Relaxed structures from a DFT study of Rh on Zr's site in HfZrO4 (P21)

They can include metastable forms and reference structures, such as a clean host or a free molecule. Learned potentials proposed many of the starting structures, and made any amorphous part.

A periodic cell (Hf32O128RhZr31, charge +3, atomic moments summing to 1.8 μB), relaxed in r2SCAN:
192
Lattice="10.1016 -10.1551 -0.0009 -10.1016 -10.1551 0.0009 -10.097 0 -10.5312" pbc="T T T"
Hf -13.994 -15.215 -10.369
Hf -8.924 -15.215 -10.375
Hf -19.049 -10.154 -10.405
Hf -13.973 -10.159 -10.366
Hf -8.933 -10.155 -10.367
Hf -3.885 -10.154 -10.364
Hf -13.974 -5.074 -10.376
Hf -8.94 -5.069 -10.372
O -7.94 -17.041 -9.755
O -7.899 -11.951 -9.827
O -12.948 -11.946 -9.833
O -2.848 -11.946 -9.832
O -12.977 -6.879 -9.841
O -7.901 -6.861 -9.841
O -2.814 -6.828 -9.819
O -7.869 -1.701 -9.8
O -10.327 -14.019 -9.341
O -5.252 -13.96 -9.328
O -15.358 -8.896 -9.325
O -10.3 -8.887 -9.348
O -5.245 -8.874 -9.338
O -0.166 -8.817 -9.294
O -10.299 -3.782 -9.338
O -5.257 -3.798 -9.34
O -10.214 -16.556 -9.081
O -5.292 -16.516 -9.121
O -15.324 -11.424 -9.125
O -10.285 -11.446 -9.132
O -5.232 -11.417 -9.132
O -0.181 -11.38 -9.145
O -10.3 -6.338 -9.138
O -5.233 -6.341 -9.135
O -7.976 -19.443 -8.593
O -13.009 -14.519 -8.617
O -7.939 -14.507 -8.634
O -2.9 -14.525 -8.623
O -12.995 -9.437 -8.614
O -7.944 -9.443 -8.617
O -2.886 -9.429 -8.621
O -7.944 -4.34 -8.627
Rh -8.972 -17.835 -8.139
Zr -13.968 -12.691 -8.068
Zr -8.924 -12.688 -8.061
Zr -3.855 -12.674 -8.068
Zr -13.971 -7.613 -8.075
Zr -8.93 -7.605 -8.074
Zr -3.881 -7.595 -8.067
Zr -8.928 -2.519 -8.067
Zr -6.221 -15.158 -7.771
Zr -11.32 -15.223 -7.718
Zr -16.304 -10.167 -7.721
Zr -11.285 -10.153 -7.742
Zr -6.234 -10.137 -7.739
Zr -1.2 -10.143 -7.737
Zr -11.289 -5.055 -7.732
Zr -6.244 -5.062 -7.742
O -7.444 -17.18 -7.208
O -12.261 -11.99 -7.187
O -7.213 -11.987 -7.195
O -2.153 -11.973 -7.193
O -12.299 -6.88 -7.178
O -7.224 -6.902 -7.186
O -2.166 -6.902 -7.184
O -7.222 -1.811 -7.185
O -9.932 -13.969 -6.672
O -4.867 -13.959 -6.685
O -14.967 -8.889 -6.671
O -9.928 -8.878 -6.68
O -4.857 -8.882 -6.672
O 0.231 -8.81 -6.735
O -9.928 -3.785 -6.669
O -4.876 -3.803 -6.671
O -9.881 -16.515 -6.541
O -4.999 -16.511 -6.487
O -14.963 -11.415 -6.474
O -9.901 -11.422 -6.469
O -4.855 -11.42 -6.469
O 0.189 -11.384 -6.467
O -9.92 -6.335 -6.469
O -4.865 -6.341 -6.47
O -7.258 -14.5 -6.013
O -2.222 -14.475 -5.976
O 2.882 -9.463 -5.966
O -12.301 -9.416 -5.975
O -7.253 -9.41 -5.972
O -2.161 -9.414 -5.966
O -2.198 -4.352 -5.971
O -7.268 -4.324 -5.976
Hf -6.197 -17.843 -5.391
Hf -11.271 -12.688 -5.438
Hf -6.214 -12.687 -5.44
Hf -1.173 -12.683 -5.434
Hf -11.281 -7.614 -5.442
Hf -6.222 -7.617 -5.439
Hf -1.178 -7.606 -5.448
Hf -6.222 -2.542 -5.433
Hf -8.924 -15.208 -5.119
Hf -3.894 -15.247 -5.111
Hf -13.954 -10.175 -5.091
Hf -3.873 -10.151 -5.098
Hf 1.206 -10.176 -5.087
Hf -8.93 -10.148 -5.103
Hf -8.938 -5.072 -5.097
Hf -3.891 -5.081 -5.096
O 2.214 -6.87 -4.654
O -2.878 -17.041 -4.589
O -7.894 -11.953 -4.574
O 2.207 -11.955 -4.552
O -2.845 -11.941 -4.564
O -7.895 -6.869 -4.551
O -2.853 -6.876 -4.57
O -2.847 -1.8 -4.57
O -5.256 -13.969 -4.083
O -0.206 -13.959 -4.067
O -10.301 -8.88 -4.073
O -5.247 -8.885 -4.07
O -0.176 -8.886 -4.107
O 4.868 -8.899 -4.061
O -5.255 -3.81 -4.067
O -0.197 -3.8 -4.076
O -5.245 -16.514 -3.862
O -0.194 -16.5 -3.862
O -10.277 -11.422 -3.869
O -5.232 -11.423 -3.869
O -0.175 -11.425 -3.861
O 4.87 -11.43 -3.863
O -5.241 -6.35 -3.857
O -0.175 -6.338 -3.916
O -7.946 -14.536 -3.376
O -2.913 -14.539 -3.366
O -2.893 -9.441 -3.354
O 2.178 -9.426 -3.354
O -2.898 -4.37 -3.354
O -2.893 -19.604 -3.341
O 2.151 -14.528 -3.343
O -7.947 -9.439 -3.342
Zr -3.878 -17.763 -2.798
Zr -8.924 -12.694 -2.806
Zr -3.871 -12.692 -2.805
Zr 1.174 -12.691 -2.792
Zr -8.934 -7.607 -2.804
Zr -3.868 -7.61 -2.803
Zr 1.16 -7.616 -2.808
Zr -3.872 -2.539 -2.799
Zr -6.238 -15.221 -2.472
Zr -1.197 -15.214 -2.477
Zr -11.289 -10.157 -2.489
Zr -6.237 -10.151 -2.48
Zr -1.191 -10.154 -2.481
Zr 3.869 -10.159 -2.459
Zr -6.239 -5.069 -2.47
Zr -1.187 -5.068 -2.485
O 2.879 -6.912 -1.958
O -2.169 -17.065 -1.94
O -7.224 -11.976 -1.923
O -2.163 -11.987 -1.927
O 2.885 -11.986 -1.911
O -7.254 -6.889 -1.861
O -2.16 -6.902 -1.933
O -2.162 -1.827 -1.93
O -4.886 -13.955 -1.411
O 0.177 -13.961 -1.403
O -9.93 -8.885 -1.406
O -4.891 -8.877 -1.399
O 0.172 -8.879 -1.429
O 5.232 -8.888 -1.404
O -4.881 -3.808 -1.401
O 0.166 -3.805 -1.416
O -4.867 -16.499 -1.201
O 0.163 -16.493 -1.175
O -9.907 -11.422 -1.205
O -4.865 -11.418 -1.202
O 0.188 -11.421 -1.2
O 5.245 -11.424 -1.199
O -4.865 -6.347 -1.199
O 0.191 -6.342 -1.22
O -2.224 -14.481 -0.724
O 2.844 -14.492 -0.696
O -7.267 -9.404 -0.681
O -2.213 -9.407 -0.714
O 2.839 -9.412 -0.707
O 7.914 -9.414 -0.687
O -2.216 -4.331 -0.714
O 2.822 -4.312 -0.72
Hf -1.216 -17.775 -0.212
Hf -6.229 -12.682 -0.172
Hf -1.185 -12.697 -0.178
Hf 3.878 -12.684 -0.171
Hf -6.21 -7.633 -0.173
Hf -1.184 -7.613 -0.182
Hf 3.867 -7.615 -0.178
Hf -1.188 -2.536 -0.182

A periodic cell (Hf32O128RhZr31, charge -3), relaxed in r2SCAN:
192
Lattice="10.1016 -10.1551 -0.0009 -10.1016 -10.1551 0.0009 -10.097 0 -10.5312" pbc="T T T"
Hf -8.939 -10.085 -10.369
Hf -13.963 -5.065 -10.367
Hf -8.911 -5.048 -10.355
Hf -13.949 -15.242 -10.35
Hf -8.925 -15.218 -10.324
Hf -3.877 -10.159 -10.348
Hf -19.055 -10.135 -10.309
Hf -13.992 -10.141 -10.347
O -7.889 -11.797 -9.856
O -2.905 -6.925 -9.874
O -7.958 -1.969 -9.923
O -7.838 -16.917 -9.849
O -2.854 -11.954 -9.846
O -12.949 -11.94 -9.837
O -12.946 -6.871 -9.821
O -7.9 -6.869 -9.839
O -5.155 -13.941 -9.388
O -0.294 -8.963 -9.409
O -10.484 -16.446 -9.302
O -10.248 -13.9 -9.312
O -15.374 -8.872 -9.312
O -5.262 -8.882 -9.339
O -10.314 -8.84 -9.316
O -10.292 -3.803 -9.332
O -5.23 -3.811 -9.337
O -5.208 -16.478 -9.132
O -0.209 -11.452 -9.14
O -15.339 -11.43 -9.137
O -10.296 -11.369 -9.145
O -5.236 -11.423 -9.089
O -10.275 -6.321 -9.128
O -5.235 -6.341 -9.121
O -7.724 -14.159 -8.795
O -7.985 -20.037 -8.585
O -12.964 -14.522 -8.619
O -2.861 -14.522 -8.609
O -2.902 -9.454 -8.601
O -13.011 -9.439 -8.602
O -7.953 -9.399 -8.602
O -7.946 -4.404 -8.59
Rh -8.855 -16.816 -8.083
Zr -13.957 -12.691 -8.068
Zr -3.851 -12.687 -8.06
Zr -8.908 -12.608 -8.092
Zr -8.913 -7.574 -8.06
Zr -3.84 -7.619 -8.073
Zr -8.889 -2.492 -8.092
Zr -13.986 -7.585 -8.042
Zr -6.336 -15.266 -7.749
Zr -11.209 -15.247 -7.728
Zr -16.374 -10.163 -7.713
Zr -11.294 -10.111 -7.727
Zr -6.239 -10.122 -7.735
Zr -1.088 -10.058 -7.745
Zr -6.221 -5.059 -7.727
Zr -11.266 -5.046 -7.736
O -7.098 -17.076 -7.157
O -12.258 -11.962 -7.197
O -2.145 -11.967 -7.195
O -7.232 -11.899 -7.152
O -12.243 -6.904 -7.196
O -7.199 -6.897 -7.187
O -2.158 -6.901 -7.195
O -7.141 -1.94 -7.203
O -4.895 -13.951 -6.692
O -9.878 -13.906 -6.673
O -9.919 -8.852 -6.671
O -4.89 -8.867 -6.669
O -9.902 -3.789 -6.676
O -4.847 -3.807 -6.672
O -14.942 -8.869 -6.641
O -4.811 -16.489 -6.46
O -14.942 -11.424 -6.454
O -9.924 -11.372 -6.463
O -4.854 -11.406 -6.456
O 0.232 -11.423 -6.492
O 0.135 -8.915 -6.534
O -9.898 -6.322 -6.466
O -4.844 -6.335 -6.462
O 0.128 -6.293 -6.351
O -7.262 -14.458 -5.98
O -2.2 -14.47 -5.972
O -12.299 -9.399 -5.961
O -7.26 -9.377 -5.956
O -2.254 -9.389 -5.979
O -2.191 -4.303 -5.971
O 2.893 -9.456 -5.924
O -7.224 -4.363 -5.946
Hf -6.222 -12.675 -5.453
Hf -1.167 -12.658 -5.468
Hf -6.223 -17.775 -5.444
Hf -11.273 -12.673 -5.447
Hf -11.273 -7.593 -5.438
Hf -6.219 -7.59 -5.435
Hf -1.157 -7.64 -5.443
Hf -6.22 -2.537 -5.429
Hf -8.927 -15.202 -5.093
Hf -3.881 -15.213 -5.112
Hf -13.988 -10.139 -5.097
Hf -8.925 -10.133 -5.096
Hf -3.885 -10.141 -5.1
Hf 1.143 -10.094 -5.128
Hf -3.85 -5.068 -5.105
Hf -8.928 -5.05 -5.102
O -2.842 -17.013 -4.568
O 2.2 -11.956 -4.581
O -7.903 -11.939 -4.565
O -2.851 -11.942 -4.57
O -7.899 -6.856 -4.565
O -2.848 -6.863 -4.554
O 2.207 -6.856 -4.561
O -2.843 -1.784 -4.564
O -5.244 -13.943 -4.08
O -0.199 -13.934 -4.079
O -10.291 -8.861 -4.077
O -5.254 -8.865 -4.061
O -5.23 -3.801 -4.074
O -0.195 -3.778 -4.065
O 4.859 -8.877 -4.044
O -0.223 -8.85 -3.995
O -5.219 -16.487 -3.863
O -0.185 -16.475 -3.882
O -10.282 -11.402 -3.864
O -5.24 -11.407 -3.856
O -0.191 -11.388 -3.886
O -5.228 -6.333 -3.868
O 4.874 -11.413 -3.849
O -0.166 -6.318 -3.82
O -2.887 -19.581 -3.362
O 2.153 -14.504 -3.358
O -7.936 -14.498 -3.337
O -2.891 -14.509 -3.347
O -7.948 -9.445 -3.334
O -2.908 -9.442 -3.333
O 2.145 -9.428 -3.341
O -2.885 -4.36 -3.341
Zr -3.86 -17.753 -2.793
Zr -8.917 -12.655 -2.794
Zr -3.864 -12.668 -2.806
Zr 1.182 -12.654 -2.819
Zr -8.921 -7.58 -2.797
Zr -3.868 -7.591 -2.801
Zr 1.189 -7.584 -2.79
Zr -3.874 -2.522 -2.785
Zr -6.224 -15.214 -2.478
Zr -1.173 -15.203 -2.469
Zr -11.291 -10.132 -2.466
Zr -1.186 -10.121 -2.46
Zr 3.853 -10.139 -2.459
Zr -6.24 -5.056 -2.478
Zr -1.172 -5.048 -2.465
Zr -6.241 -10.128 -2.45
O -2.151 -17.036 -1.935
O -7.193 -11.978 -1.935
O -2.157 -11.972 -1.925
O 2.881 -11.973 -1.925
O -7.188 -6.915 -1.937
O -2.162 -6.889 -1.915
O 2.903 -6.887 -1.927
O -2.16 -1.83 -1.927
O -4.86 -13.95 -1.415
O 0.163 -13.917 -1.412
O -9.943 -8.854 -1.434
O -4.869 -8.871 -1.39
O 5.221 -8.874 -1.406
O 0.168 -8.847 -1.385
O -4.875 -3.804 -1.43
O 0.195 -3.785 -1.403
O 0.243 -16.469 -1.253
O -4.852 -16.484 -1.207
O -9.916 -11.397 -1.208
O -4.852 -11.406 -1.2
O 0.19 -11.38 -1.207
O 5.211 -11.425 -1.169
O -4.851 -6.332 -1.203
O 0.196 -6.318 -1.182
O 2.828 -14.469 -0.768
O -2.196 -14.475 -0.7
O -7.271 -9.384 -0.682
O -2.211 -9.398 -0.691
O 2.829 -9.358 -0.718
O 7.853 -9.425 -0.746
O 2.88 -4.367 -0.704
O -2.189 -4.324 -0.7
Hf -1.153 -17.78 -0.174
Hf -6.218 -12.705 -0.176
Hf -1.166 -12.672 -0.172
Hf -6.225 -7.599 -0.158
Hf -1.181 -7.585 -0.162
Hf 3.886 -7.594 -0.173
Hf -1.165 -2.516 -0.159
Hf 3.825 -12.723 -0.123

A periodic cell (Hf32O128RhZr31, charge -2, atomic moments summing to 1 μB), relaxed in r2SCAN:
192
Lattice="10.1016 -10.1551 -0.0009 -10.1016 -10.1551 0.0009 -10.097 0 -10.5312" pbc="T T T"
Hf -13.962 -15.244 -10.357
Hf -19.036 -10.175 -10.362
Hf -13.992 -10.151 -10.355
Hf -3.859 -10.153 -10.354
Hf -8.927 -10.132 -10.363
Hf -13.982 -5.068 -10.354
Hf -8.92 -5.054 -10.351
Hf -8.962 -15.236 -10.327
O -2.874 -11.976 -9.85
O -2.907 -6.923 -9.872
O -7.974 -1.98 -9.944
O -7.886 -16.981 -9.846
O -12.947 -11.946 -9.836
O -7.892 -11.919 -9.839
O -12.949 -6.872 -9.825
O -7.9 -6.878 -9.837
O -10.468 -16.367 -9.307
O -5.246 -13.963 -9.342
O -10.279 -13.886 -9.324
O -15.381 -8.893 -9.305
O -10.297 -8.856 -9.326
O -5.25 -8.89 -9.334
O -0.159 -8.856 -9.327
O -10.302 -3.793 -9.326
O -5.239 -3.818 -9.341
O -0.243 -11.416 -9.168
O -5.214 -16.5 -9.131
O -15.332 -11.448 -9.138
O -10.285 -11.376 -9.136
O -5.23 -11.423 -9.116
O -10.282 -6.327 -9.123
O -5.245 -6.346 -9.127
O -12.984 -14.542 -8.612
O -7.947 -14.476 -8.616
O -2.888 -14.523 -8.607
O -18.109 -10.005 -8.551
O -2.875 -9.454 -8.607
O -13.003 -9.439 -8.611
O -7.945 -9.436 -8.605
O -7.955 -4.394 -8.589
Rh -8.723 -18.017 -8.226
Zr -13.952 -12.713 -8.067
Zr -3.86 -12.687 -8.056
Zr -8.929 -12.65 -8.071
Zr -8.913 -7.587 -8.067
Zr -3.86 -7.613 -8.076
Zr -8.891 -2.468 -8.102
Zr -13.978 -7.6 -8.048
Zr -11.229 -15.26 -7.74
Zr -6.299 -15.277 -7.735
Zr -16.323 -10.202 -7.703
Zr -11.288 -10.12 -7.73
Zr -6.23 -10.144 -7.734
Zr -1.111 -10.069 -7.73
Zr -6.233 -5.062 -7.73
Zr -11.27 -5.039 -7.733
O -7.184 -17.091 -7.188
O -12.259 -11.959 -7.199
O -7.209 -11.969 -7.188
O -2.148 -11.962 -7.2
O -12.257 -6.896 -7.189
O -7.201 -6.915 -7.189
O -2.174 -6.922 -7.205
O -7.133 -1.973 -7.201
O -4.887 -13.969 -6.683
O -9.91 -13.907 -6.674
O -9.917 -8.856 -6.668
O -4.865 -8.884 -6.669
O -9.9 -3.77 -6.679
O -4.862 -3.814 -6.668
O -14.938 -8.877 -6.646
O 0.25 -8.826 -6.635
O -4.852 -16.498 -6.463
O -14.94 -11.427 -6.457
O -9.912 -11.383 -6.469
O -4.851 -11.419 -6.46
O 0.214 -11.388 -6.487
O -9.903 -6.32 -6.472
O -4.853 -6.345 -6.461
O 0.04 -6.206 -6.338
O -7.26 -14.49 -5.962
O -2.2 -14.47 -5.972
O -12.296 -9.4 -5.959
O -7.249 -9.406 -5.962
O -2.176 -9.413 -5.973
O -2.224 -4.286 -5.977
O 2.903 -9.473 -5.938
O -7.225 -4.38 -5.937
Hf -6.252 -17.775 -5.466
Hf -1.164 -12.663 -5.464
Hf -11.28 -12.681 -5.449
Hf -6.225 -12.694 -5.449
Hf -11.275 -7.594 -5.439
Hf -6.218 -7.604 -5.431
Hf -1.145 -7.589 -5.445
Hf -6.219 -2.553 -5.422
Hf -8.947 -15.221 -5.096
Hf -3.885 -15.22 -5.112
Hf -13.983 -10.137 -5.089
Hf -8.927 -10.141 -5.093
Hf -3.862 -10.145 -5.106
Hf 1.17 -10.108 -5.113
Hf -8.93 -5.057 -5.101
Hf -3.862 -5.073 -5.103
O -2.848 -17.017 -4.568
O 2.197 -11.959 -4.583
O -7.903 -11.948 -4.576
O -2.845 -11.943 -4.573
O -7.903 -6.871 -4.569
O -2.84 -6.861 -4.56
O 2.187 -6.879 -4.564
O -2.846 -1.783 -4.561
O -5.244 -13.948 -4.077
O -0.199 -13.938 -4.077
O -10.293 -8.864 -4.068
O -5.242 -8.876 -4.067
O 4.855 -8.872 -4.054
O -5.235 -3.807 -4.06
O -0.205 -3.788 -4.065
O -0.203 -8.862 -4.049
O -5.231 -16.49 -3.872
O -0.187 -16.482 -3.886
O -10.282 -11.405 -3.867
O -5.229 -11.409 -3.865
O -0.18 -11.4 -3.879
O 4.873 -11.415 -3.858
O -5.234 -6.34 -3.857
O -0.168 -6.334 -3.799
O -2.895 -14.516 -3.354
O -2.89 -19.585 -3.342
O -7.947 -14.512 -3.328
O 2.15 -14.52 -3.342
O -7.943 -9.449 -3.332
O -2.897 -9.442 -3.345
O 2.153 -9.445 -3.34
O -2.89 -4.363 -3.338
Zr -3.871 -17.75 -2.799
Zr -8.919 -12.673 -2.803
Zr -3.865 -12.676 -2.807
Zr 1.184 -12.67 -2.81
Zr -8.92 -7.589 -2.801
Zr -3.87 -7.596 -2.8
Zr 1.185 -7.599 -2.785
Zr -3.866 -2.523 -2.796
Zr -6.235 -15.225 -2.483
Zr -1.179 -15.209 -2.477
Zr -11.284 -10.128 -2.461
Zr -6.231 -10.139 -2.459
Zr -1.182 -10.128 -2.472
Zr 3.872 -10.135 -2.47
Zr -6.244 -5.064 -2.455
Zr -1.182 -5.059 -2.459
O -2.155 -17.042 -1.926
O -7.192 -11.988 -1.947
O -2.154 -11.973 -1.935
O 2.893 -11.98 -1.931
O -7.193 -6.923 -1.929
O -2.164 -6.903 -1.913
O 2.902 -6.912 -1.927
O -2.159 -1.823 -1.927
O -4.87 -13.958 -1.419
O 0.168 -13.941 -1.41
O -9.924 -8.862 -1.404
O -4.87 -8.877 -1.394
O 0.175 -8.871 -1.393
O 5.238 -8.876 -1.401
O -4.871 -3.8 -1.407
O 0.184 -3.795 -1.4
O 0.233 -16.481 -1.264
O -4.858 -16.49 -1.209
O -9.91 -11.407 -1.222
O -4.851 -11.417 -1.205
O 0.196 -11.403 -1.207
O 5.238 -11.414 -1.194
O -4.858 -6.337 -1.192
O 0.194 -6.331 -1.174
O -2.209 -14.475 -0.709
O 2.836 -14.487 -0.706
O -7.254 -9.418 -0.663
O -2.21 -9.411 -0.696
O 2.847 -9.399 -0.704
O 7.913 -9.425 -0.692
O 2.872 -4.378 -0.704
O -2.202 -4.335 -0.693
Hf -1.144 -17.725 -0.164
Hf -6.22 -12.719 -0.185
Hf -1.172 -12.678 -0.176
Hf 3.871 -12.699 -0.167
Hf -1.181 -7.601 -0.164
Hf 3.885 -7.605 -0.17
Hf -1.178 -2.524 -0.169
Hf -6.24 -7.604 -0.146

A periodic cell (Hf32O128RhZr31, atomic moments summing to 1 μB), relaxed in r2SCAN:
192
Lattice="10.1016 -10.1551 -0.0009 -10.1016 -10.1551 0.0009 -10.097 0 -10.5312" pbc="T T T"
Hf -19.019 -10.172 -10.404
Hf -13.965 -10.162 -10.36
Hf -3.872 -10.156 -10.356
Hf -8.926 -10.148 -10.361
Hf -13.98 -5.072 -10.357
Hf -8.927 -5.068 -10.352
Hf -13.971 -15.223 -10.348
Hf -8.928 -15.242 -10.335
O -7.894 -17.062 -9.841
O -12.943 -11.958 -9.831
O -2.854 -11.956 -9.829
O -7.897 -11.94 -9.835
O -12.952 -6.873 -9.823
O -7.893 -6.866 -9.821
O -2.823 -6.855 -9.824
O -7.888 -1.781 -9.828
O -10.309 -13.982 -9.33
O -5.251 -13.966 -9.33
O -15.344 -8.892 -9.329
O -10.293 -8.877 -9.329
O -5.241 -8.885 -9.334
O -0.142 -8.864 -9.337
O -10.297 -3.79 -9.324
O -5.245 -3.806 -9.331
O -5.235 -16.506 -9.132
O -15.314 -11.434 -9.121
O -10.285 -11.422 -9.13
O -5.226 -11.422 -9.12
O -0.183 -11.398 -9.141
O -10.285 -6.336 -9.11
O -5.225 -6.345 -9.124
O -10.199 -16.53 -9.049
O -7.935 -19.643 -8.604
O -12.99 -14.535 -8.597
O -7.941 -14.49 -8.621
O -2.895 -14.525 -8.607
O -12.991 -9.44 -8.609
O -7.942 -9.443 -8.607
O -2.871 -9.432 -8.619
O -7.947 -4.358 -8.6
Rh -8.85 -17.934 -8.267
Zr -13.945 -12.709 -8.055
Zr -8.923 -12.671 -8.064
Zr -3.864 -12.689 -8.052
Zr -13.972 -7.607 -8.063
Zr -8.917 -7.6 -8.06
Zr -3.866 -7.604 -8.058
Zr -8.921 -2.514 -8.065
Zr -6.277 -15.244 -7.756
Zr -11.258 -15.251 -7.69
Zr -16.289 -10.168 -7.717
Zr -11.281 -10.134 -7.729
Zr -6.233 -10.146 -7.731
Zr -1.158 -10.105 -7.724
Zr -11.287 -5.054 -7.724
Zr -6.236 -5.067 -7.73
O -7.339 -17.12 -7.247
O -12.257 -11.963 -7.185
O -7.212 -11.98 -7.187
O -2.151 -11.973 -7.193
O -12.28 -6.889 -7.175
O -7.21 -6.905 -7.182
O -2.188 -6.909 -7.177
O -7.202 -1.838 -7.19
O -4.886 -13.979 -6.681
O -9.918 -13.918 -6.67
O -14.961 -8.89 -6.67
O -9.922 -8.865 -6.665
O -4.859 -8.886 -6.668
O 0.228 -8.792 -6.723
O -9.923 -3.783 -6.664
O -4.883 -3.804 -6.667
O -4.941 -16.517 -6.47
O -14.95 -11.423 -6.456
O -9.906 -11.395 -6.464
O -4.853 -11.427 -6.46
O 0.199 -11.384 -6.471
O -9.916 -6.328 -6.455
O -4.862 -6.339 -6.455
O 0.04 -6.222 -6.31
O -7.264 -14.507 -5.974
O -2.217 -14.476 -5.966
O 2.882 -9.453 -5.963
O -12.303 -9.402 -5.962
O -7.249 -9.407 -5.965
O -2.171 -9.425 -5.969
O -7.258 -4.334 -5.96
O -2.228 -4.291 -5.968
Hf -6.281 -17.795 -5.447
Hf -11.275 -12.679 -5.436
Hf -6.23 -12.702 -5.445
Hf -1.173 -12.675 -5.441
Hf -11.279 -7.606 -5.43
Hf -6.222 -7.61 -5.43
Hf -1.162 -7.594 -5.426
Hf -6.229 -2.536 -5.43
Hf -8.945 -15.222 -5.083
Hf -3.901 -15.239 -5.107
Hf -3.866 -10.151 -5.099
Hf -13.978 -10.145 -5.088
Hf -8.925 -10.144 -5.093
Hf 1.184 -10.132 -5.107
Hf -8.932 -5.068 -5.089
Hf -3.877 -5.067 -5.093
O -2.864 -17.027 -4.573
O -7.897 -11.95 -4.566
O -2.847 -11.947 -4.564
O 2.197 -11.948 -4.568
O -7.901 -6.871 -4.56
O -2.845 -6.854 -4.554
O 2.187 -6.873 -4.563
O -2.845 -1.78 -4.555
O -5.248 -13.957 -4.073
O -0.204 -13.952 -4.066
O -10.298 -8.874 -4.066
O -5.24 -8.88 -4.069
O -0.185 -8.877 -4.08
O 4.845 -8.87 -4.072
O -5.249 -3.799 -4.063
O -0.207 -3.795 -4.059
O -5.244 -16.493 -3.861
O -0.184 -16.493 -3.852
O -10.279 -11.412 -3.861
O -5.227 -11.422 -3.863
O -0.18 -11.412 -3.869
O 4.869 -11.415 -3.859
O -5.239 -6.341 -3.854
O -0.17 -6.345 -3.784
O -2.905 -14.533 -3.351
O -2.9 -19.591 -3.336
O -7.941 -14.513 -3.325
O 2.153 -14.521 -3.339
O -7.939 -9.438 -3.34
O -2.887 -9.441 -3.349
O 2.164 -9.444 -3.346
O -2.9 -4.364 -3.333
Zr -3.884 -17.749 -2.801
Zr -8.917 -12.686 -2.8
Zr -3.864 -12.689 -2.801
Zr 1.178 -12.678 -2.798
Zr -8.917 -7.601 -2.795
Zr -3.862 -7.599 -2.802
Zr 1.185 -7.606 -2.777
Zr -3.87 -2.525 -2.794
Zr -6.235 -15.22 -2.463
Zr -1.192 -15.217 -2.466
Zr -11.291 -10.142 -2.476
Zr -6.226 -10.149 -2.475
Zr -1.181 -10.145 -2.473
Zr 3.866 -10.145 -2.464
Zr -6.239 -5.064 -2.461
Zr -1.187 -5.065 -2.456
O -2.162 -17.068 -1.925
O -7.211 -11.979 -1.917
O -2.154 -11.988 -1.926
O 2.893 -11.99 -1.922
O -7.216 -6.902 -1.905
O -2.165 -6.905 -1.906
O 2.896 -6.9 -1.914
O -2.161 -1.822 -1.918
O -4.873 -13.956 -1.403
O 0.182 -13.96 -1.402
O -9.919 -8.883 -1.413
O -4.866 -8.882 -1.405
O 0.175 -8.882 -1.403
O 5.235 -8.881 -1.402
O -4.876 -3.802 -1.4
O 0.178 -3.8 -1.395
O -4.851 -16.494 -1.19
O 0.175 -16.493 -1.174
O -9.908 -11.422 -1.208
O -4.853 -11.42 -1.199
O 0.195 -11.418 -1.201
O 5.242 -11.418 -1.193
O -4.852 -6.341 -1.201
O 0.19 -6.341 -1.167
O -2.208 -14.486 -0.707
O 2.846 -14.504 -0.688
O -7.244 -9.418 -0.702
O -2.202 -9.417 -0.7
O 2.844 -9.404 -0.702
O 7.918 -9.413 -0.685
O -2.208 -4.327 -0.689
O 2.847 -4.329 -0.689
Hf -1.181 -17.766 -0.174
Hf -6.216 -12.693 -0.168
Hf -1.17 -12.696 -0.17
Hf 3.873 -12.693 -0.163
Hf -6.198 -7.626 -0.175
Hf -1.179 -7.612 -0.161
Hf 3.878 -7.609 -0.165
Hf -1.182 -2.531 -0.164
